Ti<sub>3</sub>SiC, slab model of the (001) surface, slab thickness of about 12 Å, indexed in the ordered cell, Ti atoms nearest the surface replaced with Ta / optB88-vdW / E<sub>vac</sub> − E<sub>F</sub> 4.4 eV
MgPtIn intermetallic, slab model of the (100) surface, roughly 14 Å in thickness, outermost In sites occupied by Al / hybrid DFT (HSE06) / E<sub>vac</sub> − E<sub>F</sub> 3.8 eV